DFT results

Crystal, Case, Functional, Remark, Result
the reaction Al(CH3)3* + RuCl4* → Al(CH3)3Cl* + RuCl3* on Al-terminated RuAl(100), -, harmonic transition-state theory on rev-vdW-DF2, "this method missed its lab check on barriers; close to its periodic image, so may depend on the cell's size; further bonds break past the saddle", "log10(kf/s⁻¹) at 200 °C, per site at unit coverages 5.5; log10(kf/s⁻¹) at 300 °C, per site at unit coverages 6.7; log10(kf/s⁻¹) at 400 °C, per site at unit coverages 7.5"
amorphous Si₃N₄ surface terminated with 4.3 NH₂ and 4.3 NH per nm², "etch step (*N)2SiF2 + H2O(g) → (*N)SiF2(OH) + *NH (H2O breaking the Si-N back bond; once the site has reacted with 1 HF), at the Si that starts bonded to F at 1.59, F at 1.61, N at 1.73 and N at 1.75 Å, whose 1.73 Å bond breaks, 1.16 nm² cell", RPBE//r2SCAN+rVV10, "not checked against measurements; one patch of a glass that a learned potential made; one site of one small amorphous model; the surface is metastable, as it has a lower form", pre-reaction adsorption energy (negative = favorable) -0.03 eV; ΔEr for the best of the sites examined (separated reactants to product) -0.79 eV